Simulation summary

* TiNiGe (titanium nickel germanide) [P6̄m2]: DFT (PBEsol) lowest Γ-point phonon frequency excluding acoustic modes (imaginary reported as negative) 117.0 cm-1
* TaNbAsP [Cm]: DFT (r2SCAN) cell length a 12.07 angstrom, length of lattice vector b 3.387 angstrom, c-axis lattice parameter 6.790 angstrom, ρ_calc 9.469 g/cc, ⟨dNN⟩ 2.561 angstrom, conventional unit-cell parameter β 106.3 degrees
* ZrTaBSn [P3m1]: PET-MAD-S 1.6 (machine-learned potential) formation enthalpy -0.54 eV/atom
* Mg₃ZnSeTe₃ [P3m1]: DFT (r2SCAN) computed VBM–CBM gap 2.10 eV
* NaLi2Ba3SbBi2 [Ima2]: DFT (r2SCAN) (remark: doubtful: it includes the strain energy of another functional's geometry) formation enthalpy -0.99 eV/atom
* LuSc₃In₂F₁₄ (lutetium scandium indium fluoride) [Imm2]: N12-SX computed smallest valence-to-conduction band gap at the same k-point 5.162 eV, median optical transition energy 10.15 eV
* MnFe4Pt3 [Pm]: hybrid DFT (HSE06) density of states within about 0.4 eV of the Fermi energy 0.328 states/eV per atom, maximum spin magnetic moment on a single atom 3.965 Bohr magnetons
* MgC₂ (magnesium carbide) [P4₂/mnm], +1.5% biaxial strain in the (110) plane, other dimensions held: vdW-DF-C09 electron effective mass 0.43 m_e